Computed values

When Br6 Cs1 U1 V1 (P312, trigonal) is calculated with HSE06, the calculated minimum direct band gap is 3.06 eV. We ran HSE06 on Li2Ge2O5 (Ccc2) and found that its calculated minimum direct band gap is 5.48 eV and its calculated E_gap with SO coupling is 5.33 eV. We ran HSE06 on Mn1 Pa1 Se3 (Cmcm, orthorhombic) and found that its calculated minimum direct band gap is 1.25 eV. We ran r²SCAN+rVV10 on Cl4 Li1 Na2 Tl1 (Cmcm, orthorhombic) and found that its calculated minimum direct band gap is 4.99 eV and its calculated E_gap with SO coupling is 4.28 eV. When C₆H₁₈ClN₃O₇S (P31c, trigonal) is calculated with r²SCAN+rVV10, the calculated minimum direct band gap is 5.66 eV. When As2 Cs2 Li3 Na1 (Pm, monoclinic) is calculated with HSE06, the calculated minimum direct band gap is 1.21 eV and the calculated E_gap with SO coupling is 1.20 eV. When CaMnMo2O8 (I-4m2) is calculated with HSE06, the calculated minimum direct band gap is 4.58 eV. We ran HSE06 on O9 P3 Ru1 (P2₁/c, monoclinic) and found that its calculated minimum direct band gap is 2.43 eV. We ran HSE06 on C12H8Cl2FeN4 (P21/c) and found that its calculated minimum direct band gap is 2.30 eV. We ran HSE06 on C₅H₈O₃S (P-1, triclinic) and found that its calculated minimum direct band gap is 5.55 eV and its calculated E_gap with SO coupling is 5.48 eV. We ran r²SCAN+rVV10 on SnCl4·3H2O (P21/c) and found that its calculated minimum direct band gap is 3.98 eV and its calculated E_gap with SO coupling is 3.96 eV. When Eu1 Hf1 O8 P2 (C2/m, monoclinic) is calculated with HSE06, the calculated minimum direct band gap is 3.02 eV and the calculated E_gap with SO coupling is 2.74 eV.